B2 AlPd, on the lattice of PdGa; DFT-r2SCAN; c44 82.55 GPa; isotropic Poisson ratio (VRH) 0.342; aggregate compressional wave velocity V_P 5.415 km/s; polycrystalline transverse sound velocity 2.655 km/s; Debye temperature from elastic wave velocities 363.4 K
PbHg2SeTe2 (P3m1); SevenNet-0 (machine-learned potential); c44 3.75 GPa; isotropic Poisson ratio (VRH) 0.409; aggregate compressional wave velocity V_P 2.352 km/s; polycrystalline transverse sound velocity 0.923 km/s; Debye temperature from elastic wave velocities 92.88 K
HfZnCu2S4 (P-42m, #111); PET-OMAD-S (machine-learned potential); c44 23.64 GPa; isotropic Poisson ratio (VRH) 0.392; aggregate compressional wave velocity V_P 4.487 km/s; polycrystalline transverse sound velocity 1.888 km/s; Debye temperature from elastic wave velocities 237.4 K
Na3Ca3Sb2Bi (P-62m, #189), on the lattice of Na3Sr3Sb2Bi; PET-OMat-S (machine-learned potential); c44 15.13 GPa; isotropic Poisson ratio (VRH) 0.177; aggregate compressional wave velocity V_P 3.309 km/s; polycrystalline transverse sound velocity 2.073 km/s; Debye temperature from elastic wave velocities 212.0 K